Computed values

We ran DFT-PBEsol on In₁₂AuPtSr₂ in I4/mmm, #139 and found that its E_f is -0.33 eV/atom.
When InCdAsTe in R3m, #160 is calculated with SevenNet-0+D3(BJ) (machine-learned potential), the E_f is -0.23 eV/atom.
When In₃La₃Si in Imm2, #44 is calculated with mBEEF (remark: doubtful: it includes the strain energy of another functional's geometry), the E_f is -0.60 eV/atom.
We ran DFT-r2SCAN on SbBPAs in R3m, #160 and found that its E_f is 0.01 eV/atom.